| Crystal | Case | Theory | Remark | Molecular ΔE$_{ads}$ (negative for binding) [eV] |
|---|---|---|---|---|
| bare noncrystalline HfO$_2$ | tricarbonyl(trimethylenemethane)ruthenium adsorbed on a full inhibitor layer of aniline (bound by aniline → C6H6N* + H*; 1.7 per nm²), less one molecule per cell,, slab cell with a surface area of 1.19 nm² | optB88-vdW//r²SCAN+rVV10 | not checked against measurements; one patch of a glass that a learned potential made; the reference layer relaxed to a lower form | -1.11 |